Simulation summary

formula & symmetry & system & functional & remark & frequency of the lowest Γ-point optical mode (negative values denote imaginary frequencies) [1/cm] \\
\hline
Hg2SeTe & R3m & - & r2SCAN+rVV10 & - & 14.59 \\
Sn2SSe & R-3m & -3% biaxial strain in the (10-10) plane & DFT (PBE) & - & -49.81 \\
WS2 & - & sheet, +0.8% biaxial strain in its plane & DFT (r2SCAN) & - & 292.4 \\
GeSnSe4 & P-3m1 & - & PBE+D3(BJ) & - & 31.56 \\
Mg2CdZn3O6 & R3 & -1.2% uniaxial strain along [0001] & DFT (PBEsol) & - & 76.48 \\
AgCu2In & F-43m & - & PET-MAD-S 1.6 (machine-learned potential) & - & 106.9 \\
CdMnS2 & P3m1 & - & DFT (PBEsol) & not the ground state & 50.24 \\
fluorite-type platinum dialuminide & Fm-3m & - & PET-OMat-S (machine-learned potential) & - & 216.2 \\